Calculated properties

Calculations on La on Hf's site next to interstitial Li in monoclinic HfO2 (P21/c) with DFT-HSE06 (remark: the host may rearrange around La_Hf(+1)) yield an association energy (positive if bound) for (La_{Hf}–Li_{i})^2+ formed from La_{Hf}^1+ + Li_{i}^1+ of 0.06 eV.
Calculations on the P–Sn complex (P_{Ge}–Sn_{Ge}) in germanium with DFT-HSE06 yield an association energy (positive if bound) for Fermi level at the valence band maximum of 0.16 eV, an association energy (positive if bound) for Fermi level in the middle of the gap of 0.16 eV, an association energy (positive if bound) for Fermi level at the conduction band minimum of 0.16 eV and an association energy (positive if bound) for neutral defects of 0.16 eV.